First-principles data

At the r2SCAN meta-GGA level, orthorhombic Be2CdSe3 in Fdd2, no. 43 shows a V/N of 21 Å³/atom.
At the r2SCAN meta-GGA level, the point defect Mg(Ca) in cubic Ca3YAu4 in Im-3m, no. 229 (1 in every 12 substituted) shows a substitution energy E_sub of 0.7 eV.
At the GGA-PBEsol level, tetragonal Ag4Pt5 in I4/mmm, no. 139 shows a K0 of 198 GPa.
According to GGA-PBEsol, the point defect Ba(Ca)^0 in tetragonal Ba2SrCa in P4mm, no. 99 (32-atom supercell, referenced to the pure elements) has a formation energy E_f of 0.0 eV.